Simulation summary

We ran r²SCAN on AlSiO₄H phase Egg (temperature: 600 K) and found that its frequency below which heat is carried (50%) is 147 cm-1 and its frequency below which heat is carried (90%) is 451 cm-1. We ran r2SCAN+U on GaCrMoO6 (P42nm) (at 600 K) and found that its frequency below which heat is carried (50%) is 87 cm-1 and its frequency below which heat is carried (90%) is 244 cm-1. When BiZn₂O₆P (Pnma, orthorhombic) (temperature: 300 K) is calculated with r²SCAN, the frequency below which heat is carried (50%) is 49 cm-1 and the frequency below which heat is carried (90%) is 243 cm-1. When Li6CoO4 (P42/nmc) (at 600 K) is calculated with r2SCAN+U, the frequency below which heat is carried (50%) is 97 cm-1 and the frequency below which heat is carried (90%) is 367 cm-1. We ran r2SCAN+rVV10 on Ba₃AlSb₃ (barium aluminum antimonide) (Cmce, orthorhombic) (temperature: 600 K) and found that its frequency below which heat is carried (50%) is 27 cm-1 and its frequency below which heat is carried (90%) is 69 cm-1. We ran r2SCAN+rVV10 on HoAgTe₂ (holmium silver telluride) (P-42₁m, tetragonal) (temperature: 300 K) and found that its frequency below which heat is carried (50%) is 23 cm-1 and its frequency below which heat is carried (90%) is 73 cm-1. When Mg₂InCr₃S₈ (magnesium indium chromium sulfide) (R-3m, rhombohedral) (temperature: 600 K) is calculated with r²SCAN, the frequency below which heat is carried (50%) is 52 cm-1 and the frequency below which heat is carried (90%) is 157 cm-1. When β-zirconium nitride bromide (temperature: 300 K) is calculated with r2SCAN+rVV10, the frequency below which heat is carried (50%) is 75 cm-1 and the frequency below which heat is carried (90%) is 162 cm-1.